Computed values

* adlayer of Cp on Mo/N-terminated β-Mo2N(001), periodic surface cell of 1.08 square nanometres: rev-vdW-DF2 (remark: not checked against measurements; a forced packing, past saturation; the program warned about an electronic state) mean reaction energy per adsorbate for forming the adlayer from CH<sub>4</sub>(g) and H<sub>2</sub>(g), at 5.6 nm⁻² 5.41 eV
* an adlayer of hfac on Cu(111), 1.41 nm² cell, hfac: hexafluoroacetylacetonate: r²SCAN+rVV10//rev-vdW-DF2 (remark: not checked against measurements; lies above a mixture of thinner and denser layers in rev-vdW-DF2) average formation energy ΔE<sub>form</sub> per adsorbed species at 1.4 adsorbates/nm², with gaseous H<sub>2</sub>O, CH<sub>4</sub>, HF and H<sub>2</sub> as references 9.59 eV
* an adlayer of CHC on Ru(10-11), 0.93 nm² cell: r²SCAN+rVV10//rev-vdW-DF2 mean reaction energy per adsorbate for forming the adlayer from CH<sub>4</sub>(g) and H<sub>2</sub>(g), at 7.6 nm⁻² 2.13 eV, mean reaction energy per adsorbate for forming the adlayer from CH<sub>4</sub>(g) and H<sub>2</sub>(g), at 8.6 nm⁻² 2.50 eV, mean reaction energy per adsorbate for forming the adlayer from CH<sub>4</sub>(g) and H<sub>2</sub>(g), at 9.7 nm⁻² 2.79 eV
* F adatom layer on CoAl(110) terminated by both Al and Co atoms, periodic surface cell of 0.91 square nanometres: optB88-vdW//rev-vdW-DF2 (remark: not checked against measurements) mean energy of formation per adsorbate from F<sub>2</sub>(g) at 1.1 per nm² -3.65 eV, mean energy of formation per adsorbate from F<sub>2</sub>(g) at 4.4 per nm² -3.83 eV, mean energy of formation per adsorbate from F<sub>2</sub>(g) at 8.8 per nm² -3.80 eV
* Si-terminated CoSi<sub>2</sub>(111) with an adlayer of SiCl, periodic surface cell of 1.12 square nanometres: RPBE//rev-vdW-DF2 (remark: not checked against measurements; lies above a mixture of thinner and denser layers in rev-vdW-DF2) mean formation energy per adsorbate at 3.6 per nm², referenced to SiH<sub>4</sub>(g), HCl(g) and H<sub>2</sub>(g) -1.09 eV, mean formation energy per adsorbate at 9.0 per nm², referenced to SiH<sub>4</sub>(g), HCl(g) and H<sub>2</sub>(g) -0.66 eV
* an adlayer of Cp on Ni/Si-terminated NiSi(010) (axes b < a < c), 1.16 nm² cell: rev-vdW-DF2 (remark: not checked against measurements) mean reaction energy per adsorbate for forming the adlayer from CH<sub>4</sub>(g) and H<sub>2</sub>(g), at 0.9 nm⁻² 4.19 eV, mean reaction energy per adsorbate for forming the adlayer from CH<sub>4</sub>(g) and H<sub>2</sub>(g), at 1.7 nm⁻² 4.36 eV, mean reaction energy per adsorbate for forming the adlayer from CH<sub>4</sub>(g) and H<sub>2</sub>(g), at 2.6 nm⁻² 4.50 eV, mean reaction energy per adsorbate for forming the adlayer from CH<sub>4</sub>(g) and H<sub>2</sub>(g), at 3.5 nm⁻² 4.73 eV
* layer of adsorbed CH<sub>3</sub>CH(CH<sub>3</sub>)O on Si-terminated TiSi(210) (lattice parameters b < c < a), periodic surface cell of 0.97 square nanometres: optB88-vdW//rev-vdW-DF2 (remark: not checked against measurements; the surface itself rearranges) mean formation energy per adsorbate at 6.2 per nm², referenced to CH<sub>4</sub>(g), H<sub>2</sub>O(g) and H<sub>2</sub>(g) 1.24 eV
* NH(ads) layer on ScSi(010) (Sc/Si-term., c < a < b), periodic surface cell of 1.16 square nanometres: RPBE//rev-vdW-DF2 (remark: not checked against measurements) mean reaction energy per adsorbate for forming the adlayer from NH<sub>3</sub>(g) and H<sub>2</sub>(g), at 0.9 nm⁻² -0.01 eV, mean reaction energy per adsorbate for forming the adlayer from NH<sub>3</sub>(g) and H<sub>2</sub>(g), at 3.4 nm⁻² -0.16 eV, mean reaction energy per adsorbate for forming the adlayer from NH<sub>3</sub>(g) and H<sub>2</sub>(g), at 11.2 nm⁻² -0.07 eV
* Cl adatom overlayer on Mo(321), periodic surface cell of 1.11 square nanometres: r²SCAN+rVV10//rev-vdW-DF2 (remark: the surface itself rearranges; a forced packing, past saturation) mean energy of formation per adsorbate from Cl<sub>2</sub>(g) at 14.4 per nm² -2.22 eV
* EtCp adlayer on Al/Ir-terminated IrAl(110), periodic surface cell of 1.02 square nanometres: rev-vdW-DF2 (remark: not checked against measurements) mean reaction energy per adsorbate for forming the adlayer from CH<sub>4</sub>(g) and H<sub>2</sub>(g), at 1.0 nm⁻² 5.67 eV, mean reaction energy per adsorbate for forming the adlayer from CH<sub>4</sub>(g) and H<sub>2</sub>(g), at 2.0 nm⁻² 5.61 eV, mean reaction energy per adsorbate for forming the adlayer from CH<sub>4</sub>(g) and H<sub>2</sub>(g), at 2.9 nm⁻² 5.98 eV, mean reaction energy per adsorbate for forming the adlayer from CH<sub>4</sub>(g) and H<sub>2</sub>(g), at 3.9 nm⁻² 6.21 eV
* Br adatom overlayer on Rh(111), periodic surface cell of 1.01 square nanometres: r²SCAN+rVV10//rev-vdW-DF2 (remark: lies above a mixture of thinner and denser layers in rev-vdW-DF2; the slab's lower magnetic state isn't used) mean energy of formation per adsorbate from Br<sub>2</sub>(g) at 9.9 per nm² -1.57 eV
* atomic oxygen on Al-terminated gamma-TiAl(110), periodic surface cell of 1.37 square nanometres: r²SCAN+rVV10//rev-vdW-DF2 (remark: not checked against measurements; lies above a mixture of thinner and denser layers in rev-vdW-DF2; the slab's lower magnetic state isn't used) mean energy of formation per adsorbate from O<sub>2</sub>(g) at 2.2 per nm² -4.65 eV, mean energy of formation per adsorbate from O<sub>2</sub>(g) at 4.4 per nm² -4.61 eV